DFT results

AlHCl2* → AlHCl* + Cl* on Co(0001)
functional: harmonic transition-state theory on RPBE//rev-vdW-DF2
remark: a bond is so stretched that an adsorbate may be little more than its pieces; the path may not begin at the reactant's pose
decadic logarithm of the forward rate coefficient in s⁻¹ at 200 °C: 12.4
decadic logarithm of the forward rate coefficient in s⁻¹ at 300 °C: 12.4
decadic logarithm of the forward rate coefficient in s⁻¹ at 400 °C: 12.4

isolated Cl⁰–Ar⁰ atom pair, μ < 0 if Ar is δ−, lowest-energy electronic solution found
functional: scalar-relativistic r2SCAN
dipole moment at R = 1.6 Å: 1.35 D
dipole moment at R = 1.8 Å: 1.93 D
dipole moment at R = 2 Å: 1.93 D
dipole moment at R = 2.2 Å: 1.71 D
dipole moment at R = 2.4 Å: 1.38 D
dipole moment at R = 2.6 Å: 1.05 D

gaseous ClO, name: chlorine monoxide
functional: ωB97X-D3(BJ)
Hirshfeld charge on O: -0.14 e
Hirshfeld charge on Cl: 0.14 e
Hirshfeld ρs(O): 0.68
Hirshfeld ρs(Cl): 0.32

reaction CoCp2* → Co(Cp)* + (Cp)* on Al/Co-terminated CoAl(110)
functional: harmonic transition-state theory on RPBE//rev-vdW-DF2
remark: the saddle has no imaginary mode on a rigid slab; DFT didn't follow the whole path
log10 of the reactive sticking probability at 300 °C: -14.9

V_O defect in the interface region of a-Al2O3 on a-In3GaZn2O8, d = 5.2 Å from interface 2 into a-Al2O3, local coordination 3 × Al
functional: HSE06
remark: one site in one model; one charge is only metastable; the defect moves or rebonds away from this site; a lower structure may be missing; this method missed its lab check; includes rebonding
total mass-weighted displacement, +2/0: 13.0 amu^½ Å

B3 AlAs, Sb replacing Al (Sb_Al), +2 charge state, excluding phonon scattering by free carriers
functional: PBEsol (partly with r2SCAN force constants) + T-matrix and Boltzmann transport
remark: the same calculation in r2SCAN missed its lab check on dopants that give free carriers; the defect's scattering is probably a little low; from a small supercell, whose images affect the defect strongly
phonon thermal conductivity at 300 K and a defect density of 1 × 10¹⁷ cm⁻³: 70.4 W m⁻¹ K⁻¹
κL at 300 K with 1 × 10¹⁸ defects/cm³: 68.7 W m⁻¹ K⁻¹
phonon thermal conductivity at 300 K and a defect density of 1 × 10¹⁹ cm⁻³: 57.3 W m⁻¹ K⁻¹
lattice thermal conductivity κL (300 K, 1e20 defects/cm³): 29.6 W m⁻¹ K⁻¹
300 K lattice thermal conductivity at a defect density of 1E21 cm-3: 10.9 W m⁻¹ K⁻¹

In-Ga-Zn oxide (amorphous, 1:3:6 metal atomic ratio), O atom (bonded to 2 Ga and 2 Zn; 3.21 Å from the defect) at an O vacancy (charge +2; the missing O was bonded to 1 In and 2 Zn; nearest metals In at 2.3 Å, Zn at 2.6 Å, Zn at 2.9 Å, Zn at 2.9 Å and Zn at 3.1 Å)
functional: HSE06 on r2SCAN geometries
remark: such values missed their lab check; a learned potential made the glass
C_Q (e²qQ/h) of ¹⁷O: -1.62 MHz

bcc Mo Σ19 (116)[1-10] symmetric tilt grain boundary containing P, X_Mo substitutional at the GB, distance to GB plane 0.9 Å, one X atom per 0.61 nm²
functional: r²SCAN
remark: this method missed its lab check
segregation energy ΔE_seg from a bulk Mo substitutional site (negative if bound): -2.28 eV